Relaxed structures from a DFT study of these cases:
- a (110) superlattice of perovskite SrTiO3 and SrZrO3; 1 and 3 cation planes in turn, stress-free
- perovskite SrZrO3; stress-free

They can include metastable forms, forms that only their symmetry keeps from distorting, and reference structures, such as a clean host or a free molecule. Many lattices were held, and may come from another functional. Learned potentials proposed many of the starting structures, and made any amorphous part.

A crystal, started in the perovskite structure (Sr4TiZr3O12), loosely relaxed in PBEsol with the lattice free:
{"group": "P2_1/c", "cell": {"a": 11.441, "b": 8.145, "c": 11.394, "beta": 90.01}, "sites": [["O", "4e", 0.0139, 0.2487, 0.2107], ["O", "4e", 0.1101, 0.0397, 0.8939], ["O", "4e", 0.1103, 0.0379, 0.3934], ["O", "4e", 0.1434, 0.5432, 0.1416], ["O", "4e", 0.1438, 0.5468, 0.642], ["O", "4e", 0.2521, 0.7498, 0.9643], ["O", "4e", 0.2665, 0.2499, 0.5349], ["O", "4e", 0.3667, 0.0256, 0.8567], ["O", "4e", 0.3678, 0.0336, 0.3578], ["O", "4e", 0.3941, 0.5399, 0.1176], ["O", "4e", 0.395, 0.5308, 0.6176], ["O", "4e", 0.4996, 0.7378, 0.7812], ["Sr", "4e", 0.017, 0.749, 0.0053], ["Sr", "4e", 0.2479, 0.2481, 0.2531], ["Sr", "4e", 0.2741, 0.7464, 0.2469], ["Sr", "4e", 0.4921, 0.247, 0.9967], ["Ti", "4e", 0.4991, 0.0178, 0.7464], ["Zr", "4e", 0.0001, 0.0012, 0.7502], ["Zr", "4e", 0.254, 0.5003, 0.5015], ["Zr", "4e", 0.2545, 0.0002, 0.5005]]}

A crystal, started in the perovskite structure (48 O, 16 Sr, 4 Ti and 12 Zr atoms), loosely relaxed in PBEsol with the lattice free:
80
Lattice="-0.0213 0.0009 8.1628 8.0769 8.0596 -0.0203 -8.0718 8.0545 0.0223" pbc="T T T"
O -2.343 5.687 0.014
O 2.32 6.411 -0.004
O 2.333 9.825 -0.002
O -2.317 10.397 0.014
Sr -0.222 3.941 0.11
Sr 3.957 4.06 0.143
Sr -0.04 12.168 0.099
Sr 3.905 12.089 0.17
O 1.784 4.018 1.604
O 1.825 12.157 1.74
O -0.097 1.772 1.754
O -0.034 6.359 1.762
O -2.425 8.04 1.829
O 5.789 8.14 1.794
O 0.021 9.734 1.754
O 0.092 14.353 1.774
Zr 1.973 1.994 2.025
Zr -2.068 6.016 2.046
Zr 2.011 6.039 2.04
Zr -2.021 10.074 2.057
Zr 2.045 10.084 2.057
Zr -1.979 14.128 2.059
Ti -2.001 2.001 2.2
O -1.745 3.945 2.235
Ti 1.984 14.07 2.197
O 4.058 5.721 2.296
O -4.143 5.768 2.268
O -5.877 7.974 2.31
O 4.122 10.33 2.252
O -4.07 10.39 2.343
O -1.614 12.1 2.286
O 2.261 8.064 2.464
Sr 0.061 8.023 3.926
Sr -4.028 7.987 4.021
Sr -7.975 8.059 4.034
Sr 4.251 8.14 4.012
O 6.291 9.818 3.968
O 1.788 13.868 3.996
O 1.676 2.248 4.066
O 1.694 5.676 4.077
O -1.82 6.28 4.095
O 6.348 6.407 4.053
O -1.729 9.745 4.094
O 1.793 10.437 4.081
Sr -0.193 3.94 4.248
Sr 3.876 4.026 4.177
Sr 3.894 12.11 4.181
Sr -0.038 12.147 4.258
O -2.248 12.114 5.741
O -2.244 3.937 5.796
O 4.028 6.366 5.798
O -4.07 9.76 5.817
O -4.137 6.28 5.883
O -6.352 7.965 5.921
O 1.617 8.081 5.867
O 4.098 9.833 5.857
Zr 1.995 6.042 6.121
Zr 6.06 6.087 6.094
Zr -6.099 10.033 6.146
Zr -2.039 10.072 6.136
Zr 2.027 10.099 6.119
Zr -2.071 6.007 6.152
Ti -2.069 2.052 6.291
O -0.108 2.264 6.334
Ti -6.054 6.05 6.294
O 2.296 12.177 6.298
O 0.062 13.855 6.317
O 2.371 4.005 6.361
O -0.038 5.713 6.439
O 6.241 8.16 6.385
O -0.003 10.407 6.431
O -1.837 8.031 6.524
O -2.298 2.286 8.08
O -5.875 6.261 8.092
Sr -7.988 8.038 8.137
Sr -4.039 7.988 8.079
Sr 0.12 8.058 8.062
Sr 4.175 8.142 8.055
O -5.867 9.703 8.169
O -2.247 13.861 8.16

A crystal, started in the perovskite structure (Sr4TiZr3O12), relaxed in PBEsol with the lattice free:
{"group": "P2_1", "cell": {"a": 5.697, "b": 8.146, "c": 11.442, "beta": 90.0}, "sites": [["O", "2a", 0.0695, 0.9988, 0.2335], ["O", "2a", 0.0713, 0.9989, 0.7521], ["O", "2a", 0.2123, 0.7102, 0.6106], ["O", "2a", 0.2131, 0.2875, 0.6096], ["O", "2a", 0.2343, 0.2816, 0.1043], ["O", "2a", 0.2358, 0.7114, 0.1066], ["O", "2a", 0.2821, 0.704, 0.3573], ["O", "2a", 0.2847, 0.7169, 0.8681], ["O", "2a", 0.2851, 0.2941, 0.3554], ["O", "2a", 0.2868, 0.2754, 0.8663], ["O", "2a", 0.4215, 0.9996, 0.4859], ["O", "2a", 0.4381, 0.9886, 0.9997], ["Sr", "2a", 0.0061, 0.5048, 0.9922], ["Sr", "2a", 0.0105, 0.4995, 0.483], ["Sr", "2a", 0.4938, 0.5031, 0.2259], ["Sr", "2a", 0.4939, 0.5024, 0.748], ["Ti", "2a", 0.494, 0.7688, 0.001], ["Zr", "2a", 0.0016, 0.7498, 0.2463], ["Zr", "2a", 0.0022, 0.25, 0.2452], ["Zr", "2a", 0.4994, 0.75, 0.5004]]}

A crystal, started in the perovskite structure (Sr4TiZr3O12), relaxed in r2SCAN+rVV10 with the lattice free:
{"group": "P2_1", "cell": {"a": 5.715, "b": 8.166, "c": 11.46, "beta": 90.02}, "sites": [["O", "2a", 0.0669, 0.9988, 0.2345], ["O", "2a", 0.0686, 0.9989, 0.753], ["O", "2a", 0.2128, 0.712, 0.6108], ["O", "2a", 0.2136, 0.2859, 0.61], ["O", "2a", 0.2349, 0.2797, 0.1045], ["O", "2a", 0.2363, 0.7133, 0.1066], ["O", "2a", 0.2817, 0.7054, 0.3575], ["O", "2a", 0.2844, 0.7186, 0.8684], ["O", "2a", 0.2845, 0.2929, 0.3556], ["O", "2a", 0.2864, 0.2741, 0.8667], ["O", "2a", 0.4237, 0.9997, 0.4866], ["O", "2a", 0.4412, 0.9884, 0.0001], ["Sr", "2a", 0.0048, 0.5046, 0.9931], ["Sr", "2a", 0.0097, 0.4995, 0.4842], ["Sr", "2a", 0.4946, 0.5024, 0.7491], ["Sr", "2a", 0.4946, 0.5029, 0.227], ["Ti", "2a", 0.4944, 0.7684, 0.0009], ["Zr", "2a", 0.0017, 0.7498, 0.2463], ["Zr", "2a", 0.0022, 0.25, 0.2453], ["Zr", "2a", 0.4995, 0.75, 0.5004]]}

A crystal, started in the perovskite structure (Sr4TiZr3O12), relaxed in LDA with the lattice free:
{"group": "P2_1", "cell": {"a": 5.648, "b": 8.067, "c": 11.348, "beta": 90.01}, "sites": [["O", "2a", 0.072, 0.9989, 0.2323], ["O", "2a", 0.0737, 0.999, 0.7517], ["O", "2a", 0.2103, 0.7088, 0.6096], ["O", "2a", 0.2109, 0.2889, 0.6087], ["O", "2a", 0.2329, 0.2827, 0.1033], ["O", "2a", 0.2346, 0.7107, 0.1057], ["O", "2a", 0.2844, 0.702, 0.3563], ["O", "2a", 0.2863, 0.717, 0.8675], ["O", "2a", 0.2871, 0.2961, 0.3544], ["O", "2a", 0.2882, 0.2756, 0.8656], ["O", "2a", 0.4185, 0.9996, 0.4843], ["O", "2a", 0.4381, 0.99, 0.0002], ["Sr", "2a", 0.005, 0.5044, 0.9917], ["Sr", "2a", 0.011, 0.4994, 0.4814], ["Sr", "2a", 0.4931, 0.502, 0.7474], ["Sr", "2a", 0.4938, 0.5027, 0.2242], ["Ti", "2a", 0.4945, 0.7677, 0.001], ["Zr", "2a", 0.002, 0.7498, 0.2463], ["Zr", "2a", 0.0024, 0.2499, 0.2453], ["Zr", "2a", 0.4995, 0.75, 0.5005]]}
